r2SCAN run on intermetallic MoCuAl [P4/nmm] finished: N(E) within ~0.2 eV of EF = 0.372 states/eV per atom, Drude plasma energy ħω_p averaged over directions = 3.780 eV, Drude plasma frequency for light polarized in the basal plane = 4.366 eV, Drude plasma energy ħω_p along the c axis = 2.177 eV, ρ0λ averaged over transport directions = 16.76 10⁻¹⁶ Ω m², basal-plane resistivity scaling figure of merit (ρ0λ) = 12.67 10⁻¹⁶ Ω m²
optB86b-vdW run on ordered Ba0.5Sr0.5F [R-3m], +1.5% biaxial strain in the (0001) plane finished: N(E) within ~0.2 eV of EF = 0.273 states/eV per atom, energy relative to the unstrained structure = 2.325 meV/atom, average of the two in-plane principal stresses (tension taken as positive) = 0.988 GPa
HSE06 run on vanadium molybdenum nitride (VMoN) [Imma], on the lattice of TiMoN finished: N(E) within ~0.2 eV of EF = 0.351 states/eV per atom
HISS run on zeta′-Au5Sn, -0.75% uniaxial strain along [0001] finished: N(E) within ~0.2 eV of EF = 0.209 states/eV per atom
LDA run on Ga2Al3N3P2 [R3m] finished: N(E) within ~0.2 eV of EF = 0.105 states/eV per atom
PBEsol run on magnesium scandium zirconium oxide (MgSc2ZrO) [P4/mmm] finished: N(E) within ~0.2 eV of EF = 0.590 states/eV per atom, isotropic shear modulus μ (Hill approximation) = 64.67 GPa, polycrystalline Young's modulus (Hill) = 160.4 GPa, c11 = 169.4 GPa, c12 = 65.94 GPa, c13 = 63.81 GPa
rMS-RPBEl run on Ag2Ru5 [I4/mmm] finished: N(E) within ~0.2 eV of EF = 0.998 states/eV per atom
rMS-RPBEl run on scandium palladium copper germanide (ScPdCuGe2) [I-4m2], -1.2% biaxial strain in the (001) plane finished: N(E) within ~0.2 eV of EF = 0.349 states/eV per atom, energy relative to the unstrained structure = 2.018 meV/atom, average of the two in-plane principal stresses (tension taken as positive) = -1.217 GPa